Calculated properties

Pt (platinum) (Fm-3m, no. 225), A-type step on the (111) surface, non-reconstructed (112) vicinal slab, 1 ML step height, 6.4 Å terrace width / PBEsol / relaxation-induced lowering of the step energy E_step per repeat unit along the edge 203 meV / excess broken bonds over the flat terrace per repeat unit of the step edge (bond length ≤ 3.32 Å) 2 / step-edge repeat length 2.77 Å / ledge height 2.26 Å